Simulation summary

At the DFT-r2SCAN level, the (103) surface of LaNi2Al5 (Immm) shows a DFT-r2SCAN adsorption energy of atomic fluorine of -2.113 eV. At the DFT-r2SCAN level, LaPd3S4 (Pm-3n) shows a mean atomic volume of 19 A^3/atom. In the lab, Ti3SiC2 (P63/mmc) shows a density of 4.51 g/cm³ (ceramic, bulk density, near fully dense, minor TiC and TiSi2, immersion). At the DFT-r2SCAN level, titanium carbosilicide (P6_3/mmc) shows a mass density of 4.51 g/cm³, an energy relative to the most stable decomposition products of -9 meV atom⁻¹, a cohesive energy of 6.59 eV/atom and a Fermi-level density of states of 0.36 per eV per atom. According to r2SCAN+rVV10, the (20-1) surface of Zr2TaTe6 (C2/m) has a surface energy per unit area of 0.2 J/m2. According to r2SCAN+rVV10, MgPo (F-43m) has a CBM effective mass of 0.12 m_e. At the DFT-r2SCAN level, an isolated H impurity in ZnHf4N3 (P6_3/mmc) shows a ΔH_sol(H on N site) of 0.05 eV, a heat of solution of hydrogen on the nitrogen sublattice at the solubility limit of 0.85 eV and a relaxation volume of H on the N site of -0.1 Å³. At the r2SCAN+rVV10 level, HgInPTe (R3m) shows a bulk modulus B0 of 54 GPa. At the r2SCAN+rVV10 level, the (0001) surface of SrAl2O4 (P6322) (remark: about 0.4 eV more on a face of like energy; the crystal distorts in a learned potential) shows an EA (semi-local DFT) of 2.17 eV and a semilocal IP of 6.17 eV. According to r2SCAN+rVV10, a Cl interstitial defect in InSnSb (P3m1) has a volume change on inserting one Cl atom of 38.9 Å³ and a change in total magnetization of the cell upon insertion of one Cl atom of 0.00 μ_B. At the r2SCAN+rVV10 level, Y2ReAl3 (R-3m) shows a mean atomic volume of 19 A^3/atom. At the DFT-r2SCAN level, NiOs2O6 (P321) shows a highest magnetic moment on any atom of 1.52 μ_B, a magnetisation μ0M of 0.09 T and a magnitude of the spin polarization at the Fermi level of 9 %. At the DFT-r2SCAN level, the (311) surface of Y5Ru2 (C2/c) shows a vacuum work function of 2.7 eV. According to DFT-r2SCAN, ZnNiPt2O6 (Cmmm) has a mass density of 9.57 g/cm³, an energy relative to the most stable decomposition products of -4 meV atom⁻¹ and a cohesive energy of 4.42 eV/atom. At the DFT-HSE06 level, Pb7CdTi8O24 (Pm-3m) shows a mean atomic volume of 12 A^3/atom. According to DD-r2SCANH with spin-orbit coupling, Ba3AsP2 (P-62m) has a calculated band gap Eg of 1.5 eV. According to r2SCAN+rVV10, KScS2 (R-3m) has a mass density of 2.71 g/cm³ and a cohesive energy of 4.88 eV/atom.